Computed values

We ran r2SCAN meta-GGA on orthorhombic AlTiB4 (#71) and found that its volume is 8.5 Å³/atom.
When monoclinic silver tungstate (#9) is calculated with r2SCAN meta-GGA, the volume is 13.6 Å³/atom.
When rhombohedral Hf2CaS4 (#166) is calculated with r2SCAN+rVV10, the volume is 20.4 Å³/atom.
We ran r2SCAN+rVV10 on HgBO2 (C2) and found that its volume is 16.6 Å³/atom.